HfTi2Nb3 (C2/m) / PBEsol / bulk modulus K 136 GPa
CsRbTlAsTe$_3$ (P2$_1$3, no. 198), (201) surface plane / r²SCAN+rVV10 / surface formation energy 0.30 J m⁻²
BeZn$_2$GeP$_2$Se$_2$ (Pmc2$_1$, no. 26), temperature: 300 / Boltzmann equation in PET-MAD, on a structure that the potential relaxed and DFT didn't / proportion of lattice thermal conductivity due to interband phonon tunnelling at 300 K (Boltzmann transport, machine-learned interatomic potential) 0.66 % / four-phonon scattering rate normalized to the total rate for heat-carrying phonons at 300 K (BTE with MLP force constants) 7.1 % / κ-weighted median phonon MFP (MLIP, BTE, 300 K) 208.3 nm / κ$_{lat}$ (a axis, 300 K, MLIP-BTE) 24.99 W/m·K / lattice thermal conductivity κ$_b$ at 300 K from BTE calculations with an ML potential 16.93 W/m·K / κ$_L$ along c at 300 K (MLIP-BTE) 22.79 W/m·K
orthorhombic polyethylene (CH$_2$) / HSE06+D3 / formation energy from the elements -0.20 eV atom⁻¹
Ba$_2$Hg(BO$_3$)$_2$ (C2/c, no. 15) / r2SCAN / density 4.72 g/cm³ / E$_{compound}$ − E$_{competing}$ phases 44 meV atom⁻¹ / E$_{coh}$ 5.55 eV atom⁻¹
SrCaAuSb (P4/nmm, no. 129), (101) surface plane / r2SCAN / surface formation energy 0.52 J m⁻²
MgB2N2 (R-3m) / r²SCAN+rVV10 / magnetic moment 0.00 Bohr magnetons per atom
Cu2ZnTiS4 (I-4) / HSE06 / formation energy from the elements -0.89 eV atom⁻¹
GaAlTeO$_6$ (P-42$_1$m, no. 113) / r2SCAN / highest principal lattice thermal conductivity (LTC) at 300 K from an r2SCAN phonon BTE calculation 24.80 W/m·K
RuPtP$_6$ (Pn-3, no. 201) / r²SCAN+rVV10 / magnetic moment 0.00 Bohr magnetons per atom
GaRh$_3$O$_6$ (Pc, no. 7) / HSE06 / calculated E$_g$ 2.78 eV
YMg4Cu (Cmmm) / r2SCAN / magnetic moment 0.00 Bohr magnetons per atom